Computed values

DB_In (back bonds to 2 P + 1 O) near the Al₂O₃/InP interface on the In-terminated (001) face of InP, 0.4 Å into the InP from interface 2, the lower cation-terminated (001) face of InP against Al2O3, total charge +1, reaction: In-H + H in a bond of the channel → bare In + H2 | r2SCAN meta-GGA (remark: one path at one site in one model; the bonds that change differ from those named; the reactants have a lower arrangement; not checked against measurements) | E_initial w.r.t. isolated dangling bond (q = 0) + H₂(g) + hole at the InP VB edge: -0.48 eV